Relaxed structures from a DFT study of interstitial H near the interface of HfO2 on GaN(0001)

They can include metastable forms and reference structures, such as a clean host or a free molecule. Learned potentials proposed many of the starting structures, and made any amorphous part.

A periodic cell (Ga75H5Hf36N75O73, charge +1), relaxed in r2SCAN:
264
Lattice="11.4785 0 0 -0.4415 11.47 0 0.3635 -0.1144 23.3649" pbc="T T T"
N 10.345 7.909 0.004
N 1.075 10.358 0.01
N 6.753 0.446 0.074
N 0.624 1.662 0.149
N 8.964 2.645 0.094
N 5.793 3.441 0.089
N 2.596 4.036 0.166
N 11.018 4.751 0.174
N 4.917 6.436 0.158
N 1.945 7.052 0.154
N 7.065 8.665 0.195
N 4.206 9.382 0.23
N 3.7 1.038 0.332
N 8.068 5.676 0.259
N 9.38 10.967 0.299
Ga 8.907 9.101 0.693
Ga 8.519 0.88 0.778
Ga 10.748 2.956 0.828
Ga 7.566 3.832 0.794
Ga 4.396 4.62 0.754
Ga 1.288 5.326 0.83
Ga 9.908 6.168 0.809
Ga 5.898 10.105 0.847
Ga 2.856 10.654 0.753
Ga 5.429 1.677 0.855
Ga 2.291 2.255 0.918
Ga 6.685 6.891 0.949
Ga 3.598 7.654 0.949
Ga -0.285 11.429 0.942
H 0.466 8.349 1.954
N 8.504 0.781 2.743
N 4.473 4.605 2.745
N 8.926 9.152 2.708
N 2.756 10.694 2.745
N 5.411 1.564 2.789
N 2.301 2.279 2.844
N 10.707 3.026 2.796
N 7.602 3.838 2.76
N 1.386 5.351 2.792
N 9.808 6.133 2.776
N 5.858 9.998 2.797
N -0.333 11.44 2.844
N 6.701 6.881 2.852
N 3.608 7.651 2.863
N 0.525 8.4 2.965
Ga 6.746 0.297 3.426
Ga 3.646 1.005 3.413
Ga 8.93 2.555 3.413
Ga 5.823 3.357 3.404
Ga 2.725 4.082 3.421
Ga 11.109 4.827 3.425
Ga 8.051 5.607 3.434
Ga 7.165 8.693 3.411
Ga 4.089 9.451 3.422
Ga 9.348 10.932 3.4
Ga 0.532 1.773 3.466
Ga 4.931 6.359 3.451
Ga 1.864 7.09 3.486
Ga 10.186 7.896 3.472
Ga 1.022 10.212 3.468
N 6.73 0.252 5.367
N 3.63 1 5.361
N 0.522 1.771 5.404
N 8.925 2.539 5.375
N 5.829 3.322 5.355
N 2.729 4.077 5.378
N 11.114 4.833 5.389
N 8.039 5.605 5.386
N 4.941 6.37 5.392
N 1.846 7.119 5.422
N 10.225 7.894 5.411
N 7.159 8.664 5.368
N 4.072 9.422 5.375
N 0.98 10.18 5.406
N 9.355 10.936 5.359
Ga 11.555 -0.017 6.016
Ga 8.49 0.749 6.013
Ga 5.4 1.523 5.975
Ga 2.301 2.278 5.991
Ga 10.683 3.053 6.04
Ga 7.598 3.815 6.001
Ga 4.5 4.585 6.002
Ga 1.398 5.334 6.04
Ga 9.799 6.106 6.044
Ga 6.708 6.886 6.02
Ga 3.618 7.643 6.03
Ga 0.516 8.395 6.045
Ga 8.906 9.171 6.05
Ga 5.837 9.935 6.008
Ga 2.752 10.691 6.018
N 5.405 1.495 7.912
N 2.299 2.27 7.936
N 4.507 4.577 7.942
N 11.552 -0.012 7.964
N 8.488 0.725 7.966
N 10.69 3.05 8.014
N 7.603 3.801 7.951
N 1.398 5.332 8
N 9.793 6.103 7.999
N 6.696 6.881 7.979
N 3.601 7.63 7.985
N 0.502 8.384 7.997
N 8.906 9.163 8.001
N 5.825 9.913 7.957
N 2.738 10.677 7.958
Ga 3.641 1.002 8.541
Ga 5.822 3.276 8.534
Ga 6.713 0.218 8.587
Ga 0.551 1.754 8.605
Ga 8.91 2.505 8.584
Ga 2.75 4.048 8.56
Ga 8.015 5.596 8.593
Ga 4.927 6.356 8.612
Ga 1.838 7.121 8.624
Ga 4.068 9.411 8.608
Ga 0.958 10.185 8.573
Ga 11.112 4.848 8.658
Ga 10.208 7.885 8.662
Ga 7.142 8.664 8.657
Ga 9.368 10.932 8.654
N 6.716 0.193 10.531
N 3.663 0.996 10.462
N 5.82 3.249 10.458
N 2.782 4.028 10.495
N 7.986 5.58 10.537
N 0.946 10.188 10.504
N 0.577 1.758 10.584
N 8.905 2.475 10.556
N 4.893 6.348 10.578
N 1.81 7.109 10.608
N 10.193 7.876 10.622
N 7.127 8.669 10.611
N 4.046 9.407 10.562
N 9.388 10.927 10.617
N 11.117 4.854 10.669
Ga 7.555 3.776 11.038
Ga 2.39 2.255 11.122
Ga 10.682 3.026 11.075
Ga 4.542 4.522 11.14
Ga 0.477 8.44 11.126
Ga 2.719 10.707 11.073
Ga 8.453 0.662 11.173
Ga 5.416 1.486 11.152
Ga 1.487 5.267 11.15
Ga 6.68 6.883 11.167
Ga 3.579 7.648 11.2
Ga 11.59 -0.034 11.252
Ga 9.705 6.112 11.301
Ga 5.783 9.935 11.281
Ga 8.888 9.154 11.367
O 10.592 2.805 12.931
O 7.493 3.639 12.896
H 8.86 9.253 12.919
O 2.5 10.999 12.856
O 5.406 1.258 12.956
O 2.529 2.332 13.009
O 4.831 4.217 12.967
O 2.103 5.25 12.956
O 6.402 6.855 13.009
O 0.627 8.612 13
O 0.332 0.05 13.129
O 8.31 0.596 13.102
O 9.198 6.23 13.061
O 3.391 7.85 13.09
O 5.643 9.921 13.139
Hf 0.703 1.907 13.937
Hf 8.806 2.457 13.884
Hf 1.535 7.021 13.886
Hf 3.947 0.784 14.124
Hf 6.49 5.066 14.106
Hf 5.119 7.987 14.206
Hf 1.225 10.17 14.329
Hf 3.387 4.339 14.369
O 11.414 5.962 14.634
Hf 6.876 11.037 14.61
O 4.727 6.008 14.656
O 8.819 4.124 15.02
Hf 9.402 6.205 14.995
O 6.791 8.974 14.975
O 1.477 3.393 15.119
O 1.894 0.811 15.163
O 3.087 10.417 15.15
O 10.444 1.843 15.344
O 4.019 2.477 15.421
O 2.41 5.904 15.422
O 5.582 0.342 15.544
O 7.748 1.721 15.542
O 1.425 8.272 15.476
O 7.408 6.348 15.626
O 5.972 4.084 15.804
O -0.146 10.185 15.794
O 8.524 10.687 15.88
O 4.244 8.321 16.141
O 9.682 7.933 16.228
Hf 0.67 4.893 16.26
Hf 10.663 0.174 16.656
Hf 6.005 2.179 16.695
Hf 7.785 8.756 16.662
O 9.948 5.256 16.777
Hf 4.184 10.329 16.839
Hf 2.526 2.097 16.908
Hf 9.29 3.114 16.866
Hf 2.929 7.066 17.051
Hf 0.005 8.573 17.144
O 6.217 10.11 17.137
O 2.417 4.198 17.247
Hf 6.567 5.436 17.431
O 4.522 5.798 17.379
O 0.759 6.532 17.429
O 0.834 1.257 17.572
O 7.484 3.433 17.6
O 11.282 3.64 17.603
O 3.516 0.418 17.696
O 6.759 7.483 17.942
O 2.029 8.843 17.915
O 9.758 1.44 18.005
O 4.311 2.697 18.153
O 10.626 10.194 18.16
O 6.114 0.878 18.347
O 8.195 9.503 18.641
O 8.375 5.822 18.723
Hf 3.689 4.558 18.828
Hf 10.333 5.578 18.763
O 4.403 9.818 18.866
O 10.647 7.604 19.055
Hf 6.395 10.517 19.142
Hf 11.503 2.337 19.191
O 5.774 4.747 19.243
O 2.937 6.639 19.203
O 1.921 3.17 19.474
Hf 4.336 0.997 19.629
O 10.012 3.749 19.637
Hf 7.796 7.532 19.735
Hf 2.85 8.912 19.752
Hf 9.655 10.47 19.903
O 11.411 0.575 20.235
O 2.393 10.744 20.344
O 8.37 0.131 20.387
O 6.43 8.913 20.463
O 5.521 2.412 20.731
O 5.738 -0.024 20.751
O 9.035 8.693 20.903
O 3.853 4.63 20.986
O 9.911 5.919 21.001
O 1.23 5.249 21.099
Hf 10.79 7.759 21.143
O 4.026 7.967 21.14
O 2.861 1.555 21.187
O 7.903 3.362 21.25
Hf 6.104 4.322 21.152
O 6.808 6.414 21.171
O 1.392 8.015 21.155
O 11.15 9.863 21.201
O 11.516 2.816 21.323
Hf 2.772 6.362 21.433
Hf 1.432 0.009 21.531
Hf 7.111 1.282 21.471
Hf 1.954 3.377 21.569
Hf 9.909 3.948 21.677
Hf 5.78 8.044 22.113
H 8.295 5.801 22.637
H 9.829 10.851 22.649
H 4.009 1.027 22.68
Ga 1.115 8.393 23.173

A periodic cell (Ga75H5Hf36N75O73, charge -1), relaxed in r2SCAN:
264
Lattice="11.4785 0 0 -0.4415 11.47 0 0.3635 -0.1144 23.3649" pbc="T T T"
N 10.958 4.627 -0.002
N 10.2 7.936 0.026
N 6.707 0.417 0.082
N 8.92 2.577 0.056
N 5.78 3.38 0.075
N 2.536 4 0.139
N 4.927 6.371 0.103
N 1.922 7.059 0.05
N 0.992 10.23 0.104
N 0.576 1.568 0.157
N 6.993 8.642 0.205
N 4.171 9.354 0.208
N 8.062 5.645 0.291
N 9.323 10.937 0.328
N 3.661 0.978 0.373
Ga 4.356 4.571 0.716
Ga 0.543 8.358 0.709
Ga 8.805 9.088 0.708
Ga 8.469 0.84 0.783
Ga 10.718 2.882 0.772
Ga 7.561 3.802 0.77
Ga 1.185 5.354 0.816
Ga 9.967 6.118 0.841
Ga 5.836 10.082 0.844
Ga 2.786 10.585 0.76
Ga 5.389 1.627 0.87
Ga 2.239 2.213 0.898
Ga 6.663 6.849 0.933
Ga 3.582 7.604 0.867
Ga -0.332 11.362 0.979
H 0.06 6.545 1.394
N 4.454 4.562 2.722
N 0.521 8.413 2.735
N 8.885 9.127 2.721
N 8.468 0.755 2.755
N 5.38 1.532 2.805
N 2.272 2.241 2.836
N 10.679 3.002 2.761
N 7.573 3.802 2.752
N 1.395 5.277 2.814
N 9.739 6.074 2.828
N 6.659 6.85 2.846
N 3.577 7.611 2.805
N 5.827 9.968 2.802
N 2.733 10.659 2.76
N -0.374 11.416 2.879
Ga 6.714 0.265 3.429
Ga 3.612 0.965 3.404
Ga 8.908 2.533 3.399
Ga 5.802 3.325 3.391
Ga 2.715 4.037 3.417
Ga 11.091 4.802 3.412
Ga 8.003 5.575 3.439
Ga 4.886 6.327 3.421
Ga 1.792 7.09 3.395
Ga 10.227 7.873 3.376
Ga 7.135 8.655 3.407
Ga 4.056 9.405 3.398
Ga 0.985 10.144 3.433
Ga 9.311 10.902 3.405
Ga 0.5 1.75 3.453
N 6.705 0.231 5.376
N 3.605 0.979 5.362
N 0.497 1.755 5.402
N 8.904 2.52 5.373
N 5.809 3.3 5.354
N 2.717 4.047 5.385
N 11.093 4.806 5.387
N 8.002 5.582 5.4
N 4.91 6.346 5.377
N 1.815 7.105 5.371
N 10.216 7.878 5.362
N 7.133 8.639 5.372
N 4.048 9.394 5.364
N 0.955 10.157 5.393
N 9.326 10.918 5.368
Ga 8.466 0.731 6.012
Ga 5.374 1.504 5.971
Ga 2.278 2.256 5.986
Ga 10.661 3.035 6.037
Ga 7.576 3.793 6.002
Ga 4.482 4.563 5.997
Ga 1.381 5.32 6.005
Ga 9.777 6.096 6.008
Ga 6.676 6.863 6.014
Ga 3.581 7.618 6
Ga 0.494 8.374 6.017
Ga 8.894 9.141 6.023
Ga 5.81 9.911 6
Ga 2.725 10.665 5.999
Ga 11.094 11.432 5.999
N 5.385 1.487 7.915
N 2.279 2.259 7.935
N 4.492 4.565 7.944
N 2.718 10.667 7.95
N 11.534 -0.023 7.957
N 8.467 0.716 7.971
N 10.67 3.039 8.015
N 7.586 3.789 7.957
N 1.381 5.325 7.982
N 9.775 6.095 7.982
N 6.675 6.869 7.98
N 3.579 7.618 7.968
N 0.484 8.374 7.983
N 8.892 9.149 7.988
N 5.803 9.905 7.955
Ga 3.62 0.992 8.54
Ga 5.808 3.267 8.542
Ga 2.729 4.04 8.55
Ga 6.692 0.209 8.59
Ga 0.531 1.743 8.602
Ga 8.892 2.495 8.592
Ga 11.095 4.841 8.644
Ga 8.002 5.587 8.591
Ga 4.905 6.348 8.604
Ga 1.818 7.113 8.612
Ga 7.126 8.657 8.643
Ga 4.045 9.401 8.6
Ga 0.94 10.175 8.567
Ga 9.351 10.921 8.647
Ga 10.194 7.873 8.652
N 6.699 0.197 10.539
N 3.643 1 10.463
N 5.814 3.249 10.468
N 2.765 4.029 10.489
N 7.978 5.58 10.545
N 0.933 10.19 10.504
N 0.563 1.758 10.577
N 8.891 2.474 10.563
N 4.878 6.35 10.572
N 1.797 7.111 10.599
N 10.182 7.872 10.617
N 7.114 8.675 10.598
N 4.03 9.41 10.556
N 9.374 10.928 10.615
N 11.103 4.852 10.663
Ga 2.37 2.258 11.131
Ga 10.67 3.023 11.082
Ga 7.548 3.775 11.066
Ga 4.526 4.522 11.133
Ga 1.47 5.271 11.148
Ga 0.465 8.442 11.128
Ga 2.705 10.711 11.088
Ga 8.438 0.663 11.187
Ga 5.393 1.487 11.165
Ga 6.667 6.89 11.153
Ga 3.564 7.651 11.2
Ga 11.577 -0.027 11.262
Ga 9.697 6.112 11.317
Ga 5.768 9.937 11.282
Ga 8.876 9.153 11.359
O 10.591 2.801 12.933
O 7.52 3.667 12.934
H 8.857 9.239 12.909
O 2.503 11.022 12.868
O 5.358 1.287 12.966
O 2.512 2.375 13.019
O 4.819 4.227 12.955
O 2.083 5.266 12.952
O 6.415 6.902 12.994
O 0.623 8.625 13.001
O 0.329 0.081 13.129
O 8.299 0.607 13.11
O 9.238 6.221 13.094
O 3.39 7.87 13.082
O 5.63 9.927 13.14
Hf 8.818 2.46 13.928
Hf 1.538 7.043 13.895
Hf 0.699 1.938 13.987
Hf 6.467 5.106 14.098
Hf 3.911 0.836 14.171
Hf 5.139 8.042 14.191
Hf 1.23 10.195 14.342
Hf 3.372 4.352 14.36
O 4.722 6.04 14.623
O 11.446 5.978 14.681
Hf 6.879 11.085 14.659
Hf 9.442 6.171 15.034
O 6.821 8.999 14.977
O 8.954 4.098 15.079
O 1.866 0.805 15.154
O 1.504 3.428 15.173
O 3.08 10.456 15.172
O 10.464 1.831 15.359
O 2.43 5.924 15.429
O 5.557 0.409 15.543
O 7.754 1.699 15.537
O 3.972 2.542 15.464
O 1.464 8.278 15.48
O 7.446 6.319 15.588
O 6.033 4.099 15.775
O 11.319 10.144 15.79
O 8.556 10.719 15.859
O 4.299 8.387 16.116
O 9.694 7.929 16.235
Hf 0.711 4.942 16.332
Hf 10.731 0.176 16.668
Hf 6.004 2.234 16.71
Hf 7.84 8.848 16.657
Hf 9.38 3.133 16.938
O 10.028 5.234 16.876
Hf 4.195 10.406 16.856
Hf 2.992 7.136 17.009
Hf 2.506 2.223 17.065
O 6.244 10.205 17.105
Hf -0.002 8.594 17.195
O 4.657 5.861 17.309
O 2.44 4.373 17.368
Hf 6.678 5.472 17.435
O 11.456 3.492 17.502
O 0.721 6.595 17.528
O 0.871 1.128 17.558
O 7.54 3.467 17.597
O 3.571 0.538 17.705
O 6.878 7.531 17.905
O 2.059 8.92 17.863
O 9.804 1.415 18.042
O 4.444 2.857 18.102
O 10.635 10.209 18.186
O 6.127 0.947 18.351
O 8.193 9.609 18.65
Hf 3.828 4.741 18.818
O 8.426 5.845 18.792
O 4.442 9.839 18.835
Hf 10.404 5.692 18.864
O 3.089 6.741 19.064
O 10.422 7.714 19.088
Hf 11.555 2.257 19.17
Hf 6.381 10.604 19.156
O 2.162 2.682 19.285
O 5.869 4.883 19.268
Hf 4.31 1.199 19.639
O 10.106 3.752 19.55
Hf 7.909 7.626 19.707
Hf 2.856 8.969 19.718
Hf 9.646 10.511 19.939
O 11.416 0.574 20.297
O 8.359 0.199 20.431
O 6.446 8.96 20.445
O 2.373 10.768 20.364
O 5.707 0.091 20.738
O 5.551 2.538 20.695
O 1.39 5.11 20.673
O 1.347 7.913 20.804
O 3.91 4.713 20.975
O 10.086 5.924 21.027
O 9.035 8.785 20.98
O 4.016 7.956 21.1
O 11.668 2.838 21.227
Hf 6.157 4.446 21.189
O 6.907 6.491 21.165
O 11.174 9.899 21.229
O 2.956 1.54 21.345
O 7.935 3.451 21.253
Hf 10.839 7.877 21.304
Hf 2.649 6.466 21.382
Hf 7.093 1.369 21.505
Hf 2.111 3.381 21.496
Hf 1.444 -0.031 21.629
Hf 10.01 3.935 21.639
Hf 5.79 8.044 22.059
H 3.981 0.972 22.72
H 8.348 5.765 22.662
H 9.788 10.822 22.68

A periodic cell (Ga75H5Hf36N75O73, charge -1), relaxed in r2SCAN:
264
Lattice="11.4785 0 0 -0.4415 11.47 0 0.3635 -0.1144 23.3649" pbc="T T T"
N 6.768 0.444 0.063
N 8.963 2.66 0.065
N 5.803 3.442 0.075
N 11.03 4.772 0.112
N 10.265 7.9 0.081
N 2.58 3.992 0.169
N 4.903 6.431 0.168
N 1.862 7.039 0.183
N 7.035 8.679 0.206
N 4.179 9.382 0.223
N 3.777 1.02 0.302
N 8.033 5.676 0.262
N 9.434 10.998 0.322
Ga 4.379 4.601 0.735
Ga 0.574 8.456 0.671
Ga 8.864 9.147 0.708
Ga 8.54 0.881 0.753
Ga 10.741 2.984 0.773
Ga 7.568 3.831 0.778
Ga 1.292 5.281 0.85
Ga 9.866 6.131 0.798
Ga 5.863 10.114 0.844
Ga 2.795 10.671 0.76
Ga 5.456 1.676 0.855
Ga 3.565 7.651 0.928
Ga 0.306 0.056 0.976
Ga 2.271 2.103 0.96
Ga 6.665 6.902 0.952
H 1.841 0.502 1.572
N 8.475 0.796 2.734
N 4.471 4.611 2.738
N 0.532 8.442 2.692
N 8.9 9.165 2.715
N 5.399 1.573 2.794
N 10.704 3.032 2.764
N 7.597 3.846 2.754
N 1.374 5.364 2.803
N 9.802 6.129 2.766
N 3.6 7.648 2.85
N 5.854 10.001 2.801
N 2.784 10.669 2.785
N 11.512 -0.015 2.9
N 2.302 2.34 2.9
N 6.692 6.886 2.857
Ga 6.728 0.305 3.421
Ga 3.623 1.005 3.406
Ga 8.927 2.559 3.394
Ga 5.816 3.363 3.397
Ga 2.725 4.117 3.434
Ga 11.101 4.827 3.414
Ga 8.047 5.617 3.427
Ga 4.916 6.362 3.437
Ga 1.808 7.156 3.41
Ga 10.246 7.929 3.366
Ga 7.159 8.695 3.41
Ga 4.094 9.439 3.426
Ga 0.993 10.199 3.408
Ga 9.309 10.944 3.403
Ga 0.527 1.777 3.47
N 10.229 7.906 5.349
N 6.715 0.26 5.37
N 3.618 1.009 5.366
N 0.507 1.787 5.415
N 8.915 2.546 5.368
N 5.821 3.33 5.356
N 2.724 4.1 5.396
N 11.101 4.837 5.382
N 8.029 5.613 5.383
N 4.93 6.375 5.388
N 1.824 7.14 5.377
N 7.148 8.668 5.373
N 4.069 9.422 5.386
N 0.964 10.185 5.377
N 9.327 10.944 5.373
Ga 11.541 -0.013 5.993
Ga 8.473 0.758 6.016
Ga 5.386 1.53 5.973
Ga 2.29 2.292 5.981
Ga 10.669 3.063 6.04
Ga 7.592 3.822 5.995
Ga 4.495 4.594 6.004
Ga 1.385 5.358 6.018
Ga 9.794 6.128 6.014
Ga 6.696 6.891 6.014
Ga 3.596 7.646 6.008
Ga 0.502 8.409 6.018
Ga 8.905 9.169 6.026
Ga 5.828 9.941 6.01
Ga 2.734 10.693 5.995
N 5.392 1.504 7.916
N 2.285 2.278 7.932
N 4.499 4.582 7.947
N 2.721 10.684 7.947
N 11.538 -0.007 7.955
N 8.47 0.734 7.973
N 10.674 3.058 8.016
N 7.594 3.808 7.951
N 1.382 5.342 7.988
N 9.782 6.113 7.983
N 6.685 6.885 7.979
N 3.584 7.634 7.972
N 0.487 8.392 7.981
N 8.899 9.164 7.99
N 5.813 9.923 7.962
Ga 3.623 1.008 8.537
Ga 5.816 3.282 8.54
Ga 2.734 4.056 8.549
Ga 6.696 0.227 8.598
Ga 0.537 1.76 8.599
Ga 8.896 2.511 8.593
Ga 8.008 5.602 8.595
Ga 4.912 6.365 8.604
Ga 1.821 7.129 8.613
Ga 7.133 8.672 8.648
Ga 4.05 9.418 8.599
Ga 0.943 10.19 8.566
Ga 9.355 10.938 8.646
Ga 11.097 4.856 8.653
Ga 10.198 7.889 8.658
N 6.695 0.203 10.545
N 3.641 1.004 10.459
N 5.816 3.255 10.465
N 2.767 4.032 10.486
N 7.978 5.583 10.547
N 0.931 10.189 10.501
N 0.562 1.764 10.577
N 8.89 2.477 10.562
N 4.878 6.356 10.569
N 1.795 7.112 10.593
N 10.18 7.875 10.621
N 7.114 8.68 10.603
N 4.029 9.414 10.555
N 9.37 10.933 10.614
N 11.101 4.856 10.669
Ga 2.37 2.262 11.132
Ga 10.667 3.025 11.091
Ga 7.55 3.776 11.069
Ga 4.527 4.528 11.128
Ga 1.471 5.271 11.145
Ga 0.465 8.44 11.13
Ga 2.704 10.715 11.083
Ga 8.434 0.665 11.194
Ga 5.388 1.495 11.169
Ga 6.666 6.893 11.155
Ga 3.56 7.654 11.195
Ga 11.575 -0.027 11.252
Ga 9.694 6.115 11.325
Ga 5.764 9.941 11.288
Ga 8.876 9.159 11.362
O 10.574 2.785 12.938
O 7.516 3.645 12.932
O 4.819 4.213 12.946
O 2.079 5.24 12.947
H 8.858 9.239 12.912
O 2.49 11.003 12.863
O 5.33 1.287 12.966
O 2.505 2.36 13.02
O 6.401 6.878 12.991
O 0.613 8.588 13.002
O 0.318 0.055 13.118
O 8.275 0.583 13.118
O 9.223 6.202 13.102
O 3.367 7.847 13.075
O 5.616 9.919 13.143
Hf 8.802 2.424 13.944
Hf 1.522 7.001 13.902
Hf 0.681 1.905 13.982
Hf 6.464 5.085 14.086
Hf 3.896 0.808 14.175
Hf 5.103 8.006 14.19
Hf 1.216 10.161 14.332
Hf 3.368 4.306 14.354
O 4.714 6.016 14.622
O 11.433 5.928 14.677
Hf 6.855 11.034 14.668
Hf 9.435 6.121 15.039
O 6.789 8.944 14.963
O 1.853 0.768 15.144
O 8.91 4.067 15.096
O 1.51 3.384 15.165
O 3.066 10.407 15.157
O 10.438 1.775 15.336
O 2.419 5.86 15.428
O 5.533 0.373 15.538
O 3.956 2.508 15.484
O 1.455 8.233 15.483
O 7.736 1.666 15.561
O 7.436 6.31 15.603
O 6.007 4.068 15.753
O 11.298 10.094 15.77
O 8.522 10.635 15.849
O 4.262 8.332 16.114
Hf 0.698 4.871 16.332
O 9.674 7.861 16.265
Hf 10.68 0.111 16.637
Hf 7.792 8.747 16.645
Hf 5.953 2.198 16.705
Hf 4.164 10.354 16.847
O 10.041 5.162 16.874
Hf 9.332 3.082 16.966
Hf 2.958 7.074 17.011
Hf 2.433 2.166 17.078
O 6.218 10.16 17.075
Hf -0.002 8.552 17.192
O 4.598 5.78 17.308
O 11.466 3.355 17.425
O 2.385 4.33 17.43
Hf 6.613 5.431 17.41
O 0.826 1.007 17.547
O 0.712 6.541 17.496
O 7.487 3.44 17.6
O 3.542 0.485 17.679
O 6.763 7.489 17.909
O 2.024 8.852 17.882
O 9.75 1.347 18.021
O 4.396 2.814 18.126
O 10.57 10.151 18.158
O 6.087 0.89 18.335
O 8.14 9.51 18.646
Hf 10.36 5.704 18.823
O 8.404 5.883 18.756
O 4.418 9.727 18.809
Hf 3.786 4.704 18.868
Hf 11.495 2.177 19.132
O 3.075 6.697 19.078
O 10.566 7.697 19.104
Hf 6.333 10.54 19.124
O 5.858 4.844 19.249
O 2.088 2.523 19.262
O 10.022 3.727 19.42
Hf 4.246 1.162 19.61
Hf 7.778 7.589 19.733
Hf 2.848 8.851 19.729
Hf 9.616 10.419 19.916
O 11.353 0.513 20.302
O 2.353 10.694 20.285
O 8.321 0.109 20.39
O 6.381 8.932 20.473
O 5.658 0.024 20.704
O 5.513 2.475 20.694
O 1.508 4.969 20.754
O 1.369 7.788 20.886
O 4.011 4.711 21.022
O 10.093 5.86 20.999
O 9.017 8.671 20.954
O 11.514 2.858 21.155
O 7.919 3.33 21.19
Hf 6.111 4.384 21.165
O 6.86 6.443 21.206
O 3.994 7.871 21.158
O 11.164 9.804 21.168
O 2.94 1.471 21.32
Hf 10.854 7.804 21.286
Hf 7.055 1.276 21.444
Hf 9.889 3.893 21.542
Hf 2.681 6.353 21.512
Hf 1.006 11.342 21.561
Hf 1.967 3.202 21.662
Hf 5.751 8.045 22.123
H 8.271 5.798 22.638
H 4.082 1.02 22.654
H 9.887 10.898 22.673
N 0.967 1.672 23.31
N 1.397 10.113 23.338
